Simulation summary

tetragonal FeMnYGe2(100) surface (I-4m2, No. 119) (7.8 Å thick film) was studied in r2SCAN meta-GGA, where its net spin moment equals 1.18 Bohr magnetons per atom.